Calculated properties

Compound; Symmetry; System; experiment; Theory; Remark; net magnetization [Bohr magnetons per atom]
FePt2Ga; I4/mmm; -; -; PBEsol+SOC; -; 0.82
Cs2NaCrI6; P-3m1; -; -; DFT (r2SCAN); -; 0.30
MgMn2Rh3; P4/mmm; -; -; DFT (r2SCAN); -; 1.35
DyZnSi; P-6m2; -; -; hybrid DFT (HSE06); -; 1.73
BaCeCo2O6; P4/mmm; -; -; DFT (r2SCAN); doubtful; 0.32
hcp nickel; P6_3/mmc; -; Ni (Fm-3m): saturation moment per atom = 0.6 μB (bulk); DFT (LDA); -; 0.58
ZnCuHf2O6; R3; -; -; DFT-PBEsol; -; 0.10
V2Mo2SeTe7; P3m1; on the lattice of W2Mo2SeTe7; -; HSEsol; -; 0.17